Computed values

HSE06 on r2SCAN geometries predicts that an O atom (bonded to 2 In and 2 Zn; 3.52 Å from the defect) at an O vacancy (charge +2; the missing O was bonded to 2 In and 2 Zn; nearest metals Zn at 2.1 Å, In at 2.2 Å, In at 2.4 Å, Zn at 3.1 Å and In at 3.8 Å) in amorphous indium gallium zinc oxide with an atomic ratio of In:Ga:Zn = 3:1:1 (remark: such values missed their lab check; a learned potential made the glass) has a C_Q(¹⁷O) of 4.35 MHz. LAK on r2SCAN geometries predicts that an O atom (bonded to 2 In and 2 Ga; 2.79 Å from the defect) at interstitial H (charge +1; as a hydroxyl; nearest metals Ga at 2.3 Å, Ga at 2.5 Å, Ga at 2.6 Å, In at 2.8 Å and In at 2.9 Å) in amorphous ternary oxide containing indium and gallium in a mole ratio of 1 to 2 (remark: such values missed their lab check; a learned potential made the glass) has a C_Q(¹⁷O) of -3.02 MHz. HSE06 on r2SCAN geometries gives an O atom (of a hydroxyl; neighbours Ga at 1.85 Å (which has 4 O), Zn at 1.97 Å (4 O); H at 0.971 Å; 0.97 Å from the defect) at interstitial H (charge +1; as a hydroxyl; nearest metals Ga at 2.4 Å, Zn at 2.6 Å, Ga at 2.7 Å, Zn at 2.9 Å and Ga at 3.1 Å) in amorphous ternary oxide containing gallium and zinc in a mole ratio of 1 to 1 (remark: such values missed their lab check; a learned potential made the glass) a C_Q(¹⁷O) of 7.10 MHz and an electric-field-gradient (EFG) asymmetry η of 0.79. LAK on r2SCAN geometries predicts that an O atom (bonded to 3 In and 1 Zn; 3.51 Å from the defect) at an O vacancy (charge 0; the missing O was bonded to 3 In; nearest metals In at 1.7 Å, In at 2.1 Å, In at 3.4 Å, In at 3.6 Å and In at 3.8 Å) in amorphous ternary oxide containing indium and zinc in a mole ratio of 2 to 1 (remark: such values missed their lab check; a learned potential made the glass; it may ionize in a larger cell) has a C_Q(¹⁷O) of 1.54 MHz.